Computed values

Calculations on polar orthorhombic Hf₀.₅Zr₀.₅O₂ (space group Pca2_1) with 3.12% of the cations replaced by Y and 3.12% by Ta (0 GPa, Hf₁₅Zr₁₅YTaO₆₄ quasirandom supercell, single configuration) with r2SCAN+rVV10 (remark: not checked against measurements) yield a B_VRH of 217 GPa and a GH of 113 GPa.
With r2SCAN meta-GGA, we obtain for an In atom (with a share of the trapped electrons; neighbours O at 2.00, 2.25 and 2.39 Å; nearest metal In at 2.85 Å; 1.54 Å from the defect) at an O vacancy (charge 0; the missing O was bonded to 2 In, 1 Ga and 1 Zn; nearest metals In at 1.5 Å, In at 1.7 Å, Ga at 2.3 Å, Zn at 2.9 Å and Ga at 3.4 Å) in amorphous multicomponent oxide with In, Ga and Zn cations in a mole ratio of 3:1:2 (remark: not checked against measurements; a learned potential made the glass; includes a lasting rearrangement of the glass; with the core hole its sign may differ) an initial-state In 1s core-level binding energy shift relative to the In average in the defect-free film of 0.35 eV and an In 1s binding energy shift in the initial-state approximation, relative to the same atom without the defect of 0.28 eV.